Calculated properties

Within phonons alone in r2SCAN, at 300 K, HfTi2O (No. 65) is found to have an electron λ_mfp (300 K, r2SCAN) of 7.0 nm.